DFT results

We ran LAK on TiZr (space group C2/m) (remark: doubtful: it includes the strain energy of another functional's geometry) and found that its mixing energy relative to Zr and Ti in the P63/mmc structure is 69.96 meV/atom.